DFT results

* Ga$_2$CdCl$_8$ (Pc): hybrid DFT (HSE06) computed band gap 5.2 eV
* Ti4N3 (R-3m): DFT (r2SCAN) computed band gap 0.0 eV